Within HISS, V_O–2H complex near the interface of a-SiO₂ on a-InGaZnO₄ (5.6 Å deep in a-SiO₂, measured from interface 2) (remark: one site in one model; the passivant doesn't stay bonded at the defect; includes a wider rearrangement of the stack; an unsure charge correction; its depth differs with its charge; the same calculation in HSE06 missed its lab check) is found to have a transition level above valence band of amorphous InGaZnO4 (+4/0) of 3.22 eV.